Calculated properties

HSE06@PBE gives BaSrZr2O6 [P4/mmm] (at 6 GPa) a theoretical lowest direct bandgap of 5.248 eV.
HSE06@PBE gives GeO3Zr [I4/m] (at 1 GPa) a theoretical lowest direct bandgap of 2.869 eV.
rev-vdW-DF2 predicts that ordered Sn0.5Ge0.5S [Pmn2_1] has a theoretical lowest direct bandgap of 1.146 eV.
PBE0@PBE gives ordered ZnGa1.5Al0.5O4 [R-3m] (-0.75% biaxial strain in the (0001) plane) a theoretical lowest direct bandgap of 5.585 eV.
HSE06@PBE predicts that S2Se3TeZn6 [P2] has a theoretical lowest direct bandgap of 1.245 eV.
rev-vdW-DF2 predicts that B3GaN4 [C2/m] has a theoretical lowest direct bandgap of 1.841 eV.
BLYP predicts that OZn (+1.5% biaxial strain in the (0001) plane) has a theoretical lowest direct bandgap of 0.816 eV. When unstrained OZn (wurtzite, P63mc) is measured, the band gap is 3.37 eV (bulk).
PBE+D3(BJ) predicts that marcasite-type FeSe2 has a theoretical lowest direct bandgap of 0.925 eV.